First-principles data

Formula & Symmetry & Case & Method & Remark & Result \\
\hline
gaseous Si(NHSiMe3) & - & name: (trimethylsilylamido)silicon & ωB97X-D3(BJ) & - & Si(center)–N(ligand) distance 1.707 angstrom \\
Cd_In in free-standing monolayer InSe & - & - & hybrid DFT (HSE06) & not checked against measurements & formation energy when neutral (from hcp Cd and solid In) 1.01 eV \\
cubic PdH & No. 225 & r2SCAN structure & LAK & the lattice has imaginary phonons at 295 K in one or more functionals & ρ₀ × λ, isotropic constant electron mean free path 9.01 ×10⁻¹⁶ Ω m² \\
Mg-doped rutile TiO2 with 1 Mg replacing Ti and 1 O vacancy per 8 formula units & - & lowest arrangement found, (110) film clamped to the lattice of MoO2, space group P1, the ideal rutile cell's axes a ≤ b & DFT-LDA & not checked against measurements; for one orientation of the dopants; the cell is polar, so this may be a frozen ferroelectric's response; undoped rutile TiO2 comes out much too soft; includes local shifts around the defects & ionic dipole moment per unit volume from formal charges 13.5 μC/cm2 \\
regular Si-Si bond with added NH near the interface of Si4O5N2 on Si(001) & - & 1.0 Å into the Si from interface 1 & DFT (r2SCAN) & one site in one model; a lower structure may be missing; not checked against measurements & passivation reaction energy (negative if exothermic) exchanging atoms with N2 molecules and H2 molecules (Fermi level at mid-gap of Si) -1.92 eV; passivation reaction energy (negative if exothermic) from NH3, releasing H2 (Fermi level at mid-gap of Si) -0.93 eV \\
gas-phase transition state leading from NH3 + Si(OCH3)(OSiH3)3 to CH3OH + Si(NH2)(OSiH3)3 & - & singlet path; second reactant: a molecular model of a methoxy group; surface modeled: silica & ωB97X-D3(BJ) & - & magnitude of the imaginary vibrational frequency 165 cm^-1; Σq_Hirshfeld (atoms of reactant 1) 0.43 e \\
gas-phase dissociation SnMeI3⁻ → SnMeI2⁻ + I & - & - & ωB97M-V//ωB97X-D3(BJ) & not checked against measurements & dissociation energy D_0 1.40 eV \\
GaAs & F-43m & Ge on As's site at the antiphase boundary on (110), after sliding sideways from the ideal structure, charge -1 & r2SCAN (VASP) & not checked against measurements & ΔE_seg (site adjacent to the fault plane, nearest position, negative = segregation favored) -0.349 eV \\
wurtzite AlN & - & aluminum-site yttrium, neutral & r2SCAN + T-matrix & not checked against measurements & frequency of resonant phonon scattering 3.8 THz \\
reaction Ir(EtCp)(cod)(g) + 15 NH3(g) → Ir(s) + 15 HCN(g) + 51/2 H2(g) & - & cod: 1,5-cyclooctadiene & ωB97M(2) with measured sublimation enthalpies & the same calculation in ωB97M-V missed its lab check & 298 K reaction enthalpy 27.64 eV \\
single Cu-for-Mo substitution 1.5 Å under the terminating Si plane of Mo3Si(110) & - & Cu relaxes off the site & RPBE on rescaled rev-vdW-DF2 geometries & the same calculation in rev-vdW-DF2 missed its lab check on pure metals & formation energy of substitutional Cu on the Mo site (referenced to the elemental solids) 1.20 eV; segregation energy E_seg with respect to the same type of site at a depth of 4.1 Å (negative if this site is favoured) -0.50 eV \\
bond-breaking step MoCl4* → MoCl3* + Cl* on hydrogen-precovered molybdenum (110), 10.7 H nm⁻² & - & 1.12 nm² cell & harmonic transition-state theory on rev-vdW-DF2 & this method missed its lab check on clean surfaces' barriers; it may split as it lands; may be too fast, as any rise to the separated fragments isn't counted & log10(k_f/s⁻¹) at 200 °C 9.9; log10(k_f/s⁻¹) at 300 °C 10.4; log10(k_f/s⁻¹) at 400 °C 10.7 \\
polar orthorhombic (Pca21) ZrO2 with Lu on 6.25% of the cation sites and compensating vacancies on 1.56% of the O sites & - & (001) film at +2% biaxial strain, one quasi-random Zr30Lu2O63 cell & r2SCAN+rVV10 & - & average QTAIM atomic charge of Lu 2.21 e; average QTAIM atomic charge of Zr 2.69 e; average QTAIM atomic charge of O -1.35 e \\
bcc W(110)/bcc W(110) contact with a bcc Mo(110) interlayer 4 atomic planes thick & - & listed from the bottom up, strained by up to 0.4%, close-packed rows parallel & RPBE & the same calculation in r2SCAN missed its lab check; an idealized interface & W_ad (Mo/upper W) 5.74 J/m² \\
hexagonal Al3Y & No. 194 & carbon interstitial & DFT (PBEsol) & not checked against measurements & E_f − E_f,min for C sites, Al-rich limit bounded by zero native defect formation energy 0.00 eV; E_f − E_f,min for C sites, Y-rich limit bounded by zero native defect formation energy 0.00 eV; ΔE_f relative to the most stable C site (midpoint chemical potentials) 0.00 eV \\
gas-phase reaction CH3C(CH3)O → CH3C(CH2)O + H & - & - & RPBE//PBE0-D3(BJ) & not checked against measurements & molar enthalpy of reaction at 298 K 374.2 kJ mol⁻¹ \\
supported Pd_3 cluster on bare TiN(111), Ti-terminated & - & lowest form found, unreacted with the surface & RPBE & the same calculation in r2SCAN+rVV10 missed its lab check; the program warned about an electronic state; the slab's magnetism may be an artefact & binding energy per atom relative to isolated adatoms (positive = bound) 0.07 eV; reaction energy for cluster(N) → cluster(N−1) + isolated adatom, all adsorbed 0.13 eV \\
anatase-type TiO2 with a clean exposed (101) plane & - & ordered monolayer of the phosphonic acid C12H27O3P (R-PO(OH)2 → RPO3H* + H*, R = dodecyl, H* on a surface anion), 2.58 molecules per nm², 1 per cell & r2SCAN+rVV10 on rev-vdW-DF2 geometries & this kind of calculation missed its lab check; such changes were mostly too negative & change in work function after coating, taken as the vacuum-level step with band bending neglected -1.34 eV \\
amorphous SiO2 with 4.1 OH per nm² & - & band of the O-H stretch of weakly hydrogen-bonded OH bonded to Si (one mode per cell) at the reacting site before the step O-H* + HfCl4 → O-HfCl3* + HCl, 1.5 nm² cell & r2SCAN+rVV10 & such values missed their lab check in r2SCAN+rVV10; one small patch, and a learned potential made the glass; rough for a hydrogen-bonded group & Morse-corrected vibrational frequency 3546 cm^-1 \\
polar Pca2₁ phase of ZrO2 with 6.25 cat.% Si & - & (111) film at 0% biaxial strain, one quasi-random Zr30Si2O64 cell, lowest unconstrained path found for polarization reversal in 32 formula units & r2SCAN+rVV10 & not checked against measurements; the path passes a structure below both polar states & polarization reversal barrier 4.5 meV per formula unit \\
cubic CoAl & No. 221 & Cl bound to the Al vacancy & DFT (r2SCAN) & not checked against measurements; run without spin, though r2SCAN would give the crystal moments; the small cell strains the interstitial, raising its energy & log10 of the vacancy concentration per host atom required to trap 50% of the Cl at 100 °C -74.9; log10 of the vacancy concentration per host atom required to trap 50% of the Cl at 400 °C -41.8; log10 of the vacancy concentration per host atom required to trap 50% of the Cl at 800 °C -26.5 \\
reaction (Cp)* → cyclo[CCHCHCHCH]* + H* on Si-terminated MnP-type RhSi(011) (axes b < a < c) & - & - & rev-vdW-DF2 & this method missed its lab check; the barrier may be too low, as DFT didn't follow the whole path & E_TS − E_IS, with the adsorbed reactant as initial state 1.19 eV \\
H on O's site in a stack of amorphous Al2O3 between TiN(001) electrodes & - & 1.9 Å from the electrode's outer plane at interface 1, at a site bonded to 3 Al + 1 Ti, 8.6×10¹³ per cm² & hybrid DFT (HSE06) & one site in one model; includes another atom's leaving its site; includes a wider rearrangement of the stack; not checked against measurements & formation energy at the metal gate Fermi level, chemical potentials from H2 and O2 molecules 5.62 eV \\
O vacancy in amorphous In–Ga–O with a cation ratio In:Ga of 3:1 & - & mean over 3 sites with 1 In + 2 Ga around the O site, Fermi level at the conduction band minimum, against ½O2 & hybrid DFT (HSE06) & a learned potential made the glass; not checked against measurements; some of its traps are shallow in r2SCAN, and may ionise in a larger cell & E_form, charge state 0 3.46 eV \\